Simulation summary

We ran r2SCAN with HSE06 band edges on nitrogen incorporated on the oxygen sublattice in BiScO$_3$ (bismuth scandium oxide) (R3c) (defect formation energy minimized over growth conditions) (remark: further charges may be stable) and found that its formation energy (E$_F$ = E$_g$/2) is 2.98 eV.